First-principles data

When free-standing Al2O3(010) (θ parent phase, C2/m, thickness of 10 cation layers) (indexed on a 11.8 × 2.9 × 5.6 Å cell, with 3 H2O taken up on each face per 64 Å² cell) is calculated with one-shot HSE06 on r2SCAN+rVV10 orbitals and geometries (remark: not checked against measurements), the energy relative to the bulk α (corundum, R-3c) phase and free H2O at 0 K is 144.9 meV per cation and the energy of the crystal that it was cut from relative to the bulk α (corundum, R-3c) phase is 45.1 meV per cation.